Simulation summary

- tungsten carbide (space group P-6m2), vacancy-assisted Li migration, replacing tungsten, paired with a vacancy on the W sublattice, rich limits from elemental solids or vacancy formation energy falling to zero, secondary compounds ignored: optB86b-vdW on r²SCAN geometries (remark: the same calculation in r2SCAN missed its lab check; diffusion in real samples may be far faster) Q with thermal equilibrium vacancies (W-rich limit) 8.99 eV, Q with thermal equilibrium vacancies (C-rich limit) 8.50 eV
- cobalt disilicide (space group Fm-3m), vacancy-assisted Ti migration, replacing cobalt, paired with a vacancy on the Co sublattice, rich limits from elemental solids or vacancy formation energy falling to zero, secondary compounds ignored: RPBE on r²SCAN geometries (remark: the same calculation in r2SCAN missed its lab check; an upper bound; diffusion in real samples may be far faster) Q with thermal equilibrium vacancies (Co-rich limit) 3.17 eV, Q with thermal equilibrium vacancies (Si-rich limit) 1.93 eV